DFT results

ordered Sc$_{0.25}$Ga$_{0.25}$Al$_{0.5}$N in P$\bar{4}$2m, (001)-plane biaxial strain: +1.5% by DD-PBE0 => calculated E$_g$ (direct) 4.630 eV